DFT results

Ba1 Mn2 O9 P2 in C2 / a learned potential, at 300 K with vibrations, on a structure that the potential relaxed and DFT didn't / finite-temperature volume V at 300 K (MLIP, vibrations included): 13.08 Å³/atom